Computed values

Task: estimate the PBE+U result for Fe3Cu9Gd2Sb7 (space group P-6).
Answer: net magnetic moment μ 1.02 Bohr magnetons per atom

Q: What does r²SCAN give for AgCrS2 (space group R3m) (+2% biaxial strain in the (0001) plane)?
A: The net magnetic moment μ is 0.75 Bohr magnetons per atom.